Formula; Space group; System; Theory; Volume per atom [Å³/atom]
NbCo3; I4/mmm; at 6 GPa; LDA; 11.1